Computed values

We ran hybrid DFT (HSE06) on an O vacancy holding two H (charge +1; as H2; the missing O was bonded to 2 In and 2 Zn; nearest metals In at 2.1 Å, Zn at 2.3 Å, In at 2.6 Å, Zn at 3.0 Å and Ga at 3.4 Å) in amorphous InGaZnO_x (In/Ga/Zn molar ratio 1/1/2) (remark: not checked against measurements; a learned potential made the glass; it may ionize in a larger cell) and found that its relative energy referenced to the average of the two adjacent charge states (if positive, not stable at any Fermi level) is 1.68 eV.
When an O vacancy holding one H (charge 0; as H on metal; the missing O was bonded to 2 Ga; nearest metals Ga at 1.8 Å, Ga at 2.5 Å, Zn at 2.7 Å, Ga at 2.8 Å and Zn at 3.0 Å) in amorphous InGaZnO_x (In/Ga/Zn molar ratio 1/4/1) is calculated with hybrid DFT (HSE06) (remark: not checked against measurements; a learned potential made the glass), the relative energy referenced to the average of the two adjacent charge states (if positive, not stable at any Fermi level) is 1.32 eV.
We ran hybrid DFT (HSE06) on an O vacancy (charge +1; the missing O was bonded to 3 In and 1 Ga; nearest metals Ga at 1.8 Å, In at 2.4 Å, In at 2.5 Å, In at 2.6 Å and Zn at 3.0 Å) in amorphous InGaZnO_x (In/Ga/Zn molar ratio 1/3/2) (remark: not checked against measurements; a learned potential made the glass) and found that its relative energy referenced to the average of the two adjacent charge states (if positive, not stable at any Fermi level) is 0.73 eV.
When an O vacancy holding one H (charge 0; as H on metal; the missing O was bonded to 3 Ga; nearest metals Ga at 1.8 Å, Ga at 2.1 Å, Ga at 2.3 Å, Ga at 3.2 Å and Ga at 3.3 Å) in amorphous In-Ga oxide (In:Ga = 1:5) is calculated with hybrid DFT (HSE06) (remark: not checked against measurements; a learned potential made the glass; it may ionize in a larger cell), the relative energy referenced to the average of the two adjacent charge states (if positive, not stable at any Fermi level) is 0.76 eV.
When an O vacancy holding one H (charge 0; as H on metal; the missing O was bonded to 2 In and 1 Ga; nearest metals Ga at 1.8 Å, In at 2.0 Å, In at 3.0 Å, Zn at 3.1 Å and In at 3.8 Å) in reduced-density amorphous InGaZnO4 (ρ = 4.75 g cm⁻³) is calculated with hybrid DFT (HSE06) (remark: not checked against measurements; a learned potential made the glass), the relative energy referenced to the average of the two adjacent charge states (if positive, not stable at any Fermi level) is 1.04 eV.
We ran hybrid DFT (HSE06) on an O vacancy holding two H (charge +1; as two H on metals; the missing O was bonded to 2 In, 1 Ga and 1 Zn; nearest metals In at 2.1 Å, In at 2.1 Å, Ga at 2.3 Å, Zn at 2.8 Å and Ga at 3.3 Å) in amorphous InGaZnO_x (In/Ga/Zn molar ratio 3/1/2) (remark: not checked against measurements; a learned potential made the glass) and found that its relative energy referenced to the average of the two adjacent charge states (if positive, not stable at any Fermi level) is 2.06 eV.
When an O vacancy (charge +1; the missing O was bonded to 4 Ga; nearest metals Ga at 1.8 Å, Ga at 2.2 Å, Ga at 2.2 Å, Ga at 2.3 Å and Ga at 3.4 Å) in non-crystalline Ga2O3 is calculated with hybrid DFT (HSE06) (remark: not checked against measurements; a learned potential made the glass), the relative energy referenced to the average of the two adjacent charge states (if positive, not stable at any Fermi level) is 0.28 eV.
We ran hybrid DFT (HSE06) on an O vacancy (charge +1; the missing O was bonded to 3 Ga; nearest metals Ga at 1.9 Å, Ga at 2.0 Å, Ga at 2.5 Å, In at 3.2 Å and Ga at 3.3 Å) in amorphous In-Ga-O with In:Ga = 1:2 (remark: not checked against measurements; a learned potential made the glass; it may ionize in a larger cell) and found that its relative energy referenced to the average of the two adjacent charge states (if positive, not stable at any Fermi level) is 0.22 eV.
We ran hybrid DFT (HSE06) on an O vacancy (charge +1; the missing O was bonded to 1 In and 3 Zn; nearest metals Zn at 2.0 Å, In at 2.0 Å, Zn at 2.3 Å, Zn at 2.4 Å and Zn at 3.6 Å) in amorphous In-Zn-O with In:Zn = 1:5 (remark: not checked against measurements; a learned potential made the glass) and found that its relative energy referenced to the average of the two adjacent charge states (if positive, not stable at any Fermi level) is 1.30 eV.
When an O vacancy holding one H (charge 0; as H on metal; the missing O was bonded to 2 In and 2 Zn; nearest metals Zn at 1.9 Å, In at 2.1 Å, In at 2.3 Å, Zn at 2.4 Å and Ga at 2.7 Å) in amorphous InGaZnO_x (In/Ga/Zn molar ratio 2/1/2) is calculated with hybrid DFT (HSE06) (remark: not checked against measurements; a learned potential made the glass; it may ionize in a larger cell), the relative energy referenced to the average of the two adjacent charge states (if positive, not stable at any Fermi level) is 1.85 eV.
When an O vacancy holding one H (charge 0; as H on metal; the missing O was bonded to 2 Ga and 1 Zn; nearest metals Ga at 1.7 Å, Ga at 1.8 Å, Zn at 2.4 Å, Ga at 2.9 Å and Ga at 3.1 Å) in amorphous Ga-Zn-O with Ga:Zn = 5:1 is calculated with hybrid DFT (HSE06) (remark: not checked against measurements; a learned potential made the glass), the relative energy referenced to the average of the two adjacent charge states (if positive, not stable at any Fermi level) is 2.11 eV.
We ran hybrid DFT (HSE06) on an O vacancy holding one H (charge 0; as H on metal; the missing O was bonded to 2 Ga and 2 Zn; nearest metals Zn at 1.4 Å, Ga at 1.9 Å, Ga at 2.3 Å, Zn at 2.6 Å and Zn at 3.0 Å) in amorphous InGaZnO_x (In/Ga/Zn molar ratio 1/1/4) (remark: not checked against measurements; a learned potential made the glass) and found that its relative energy referenced to the average of the two adjacent charge states (if positive, not stable at any Fermi level) is 1.19 eV.
When an O vacancy holding two H (charge +1; as H2; the missing O was bonded to 2 In, 1 Ga and 1 Zn; nearest metals Zn at 2.3 Å, In at 2.3 Å, In at 2.5 Å, Ga at 2.5 Å and In at 3.3 Å) in amorphous In-Ga-Zn oxide (In:Ga:Zn = 1:2:1) is calculated with hybrid DFT (HSE06) (remark: not checked against measurements; a learned potential made the glass), the relative energy referenced to the average of the two adjacent charge states (if positive, not stable at any Fermi level) is 1.67 eV.
We ran hybrid DFT (HSE06) on an O vacancy (charge +1; the missing O was bonded to 2 In and 2 Ga; nearest metals In at 2.0 Å, In at 2.4 Å, Ga at 2.4 Å, Ga at 2.7 Å and Zn at 3.1 Å) in amorphous In-Ga-Zn oxide (In:Ga:Zn = 2:3:1) (remark: not checked against measurements; a learned potential made the glass; it may ionize in a larger cell) and found that its relative energy referenced to the average of the two adjacent charge states (if positive, not stable at any Fermi level) is 1.14 eV.
We ran hybrid DFT (HSE06) on an O vacancy holding one H (charge 0; as H on metal; the missing O was bonded to 2 Ga and 1 Zn; nearest metals Ga at 1.6 Å, Ga at 2.0 Å, Zn at 2.2 Å, Ga at 3.3 Å and Ga at 3.5 Å) in amorphous Ga-Zn-O with Ga:Zn = 1:1 (remark: not checked against measurements; a learned potential made the glass; it may ionize in a larger cell) and found that its relative energy referenced to the average of the two adjacent charge states (if positive, not stable at any Fermi level) is 0.92 eV.
When an O vacancy holding two H (charge +1; as two H on metals; the missing O was bonded to 2 Ga and 1 Zn; nearest metals Zn at 1.8 Å, Ga at 1.9 Å, Ga at 2.2 Å, Ga at 3.0 Å and Ga at 3.3 Å) in amorphous Ga-Zn oxide (Ga:Zn = 2:1) is calculated with hybrid DFT (HSE06) (remark: not checked against measurements; a learned potential made the glass; the structure isn't a minimum in HSE06), the relative energy referenced to the average of the two adjacent charge states (if positive, not stable at any Fermi level) is 2.48 eV.
We ran hybrid DFT (HSE06) on an O vacancy (charge +1; the missing O was bonded to 2 In and 1 Ga; nearest metals Ga at 1.8 Å, In at 2.1 Å, In at 2.7 Å, In at 2.9 Å and In at 3.7 Å) in amorphous In-Ga oxide (In:Ga = 3:1) (remark: not checked against measurements; a learned potential made the glass) and found that its relative energy referenced to the average of the two adjacent charge states (if positive, not stable at any Fermi level) is 1.01 eV.
We ran hybrid DFT (HSE06) on an O vacancy (charge +1; the missing O was bonded to 2 In and 3 Zn; nearest metals Zn at 1.9 Å, In at 2.2 Å, Zn at 2.4 Å, Zn at 2.6 Å and In at 2.6 Å) in amorphous In-Zn-O with In:Zn = 1:1 (remark: not checked against measurements; a learned potential made the glass; it may ionize in a larger cell) and found that its relative energy referenced to the average of the two adjacent charge states (if positive, not stable at any Fermi level) is 0.37 eV.
When an O vacancy (charge +1; the missing O was bonded to 1 Ga and 2 Zn; nearest metals Ga at 1.8 Å, Zn at 2.1 Å, Zn at 2.3 Å, Zn at 3.2 Å and Ga at 3.4 Å) in amorphous Ga-Zn-O with Ga:Zn = 1:2 is calculated with hybrid DFT (HSE06) (remark: not checked against measurements; a learned potential made the glass; it may ionize in a larger cell), the relative energy referenced to the average of the two adjacent charge states (if positive, not stable at any Fermi level) is 0.62 eV.
We ran hybrid DFT (HSE06) on an O vacancy (charge +1; the missing O was bonded to 2 In, 1 Ga and 1 Zn; nearest metals In at 2.4 Å, In at 2.4 Å, Zn at 2.5 Å, Ga at 2.7 Å and Ga at 3.2 Å) in amorphous InGaZnO_x (In/Ga/Zn molar ratio 2/1/3) (remark: not checked against measurements; a learned potential made the glass; it may ionize in a larger cell) and found that its relative energy referenced to the average of the two adjacent charge states (if positive, not stable at any Fermi level) is 1.16 eV.